Computed values

- c-HfO2 (111) slab in vacuum (Fm-3m, 5 cation layers), double-sided H2O adsorption, 4 per side per 44 Å² cell: r2SCAN+rVV10 (remark: not checked against measurements; the film left that phase as it relaxed, and what it became depends on the search) avg. bond length of surface O (CN = 3) 2.06 angstrom, average net atomic charge (Bader) of surface oxygen with 3 cation neighbors -1.28 e, avg. bond length of surface O (CN = 4) 2.24 angstrom, average net atomic charge (Bader) of surface oxygen with 4 cation neighbors -1.33 e, average bond length of surface OH bonded to 1 metal atom 2.10 angstrom, average Bader charge of surface OH bonded to 1 cation -0.70 e
- slab model of the orthorhombic Pca21 Hf0.5Zr0.5O2 (101) surface (free-standing, 8 cation layers), polar direction c, Hf/Zr/Hf/Zr plane sequence, each surface loses 1 O per 37 Å² cell and gains 2 Cl per O lost: r2SCAN+rVV10 (remark: not checked against measurements; it may have no barrier to the lower form; only metastable) ⟨M–O⟩ bond length of 3-coordinated O at the positive polar (P⁺) termination 2.08 angstrom, average Bader charge of 3-fold coordinated O on the positive polar surface -1.31 e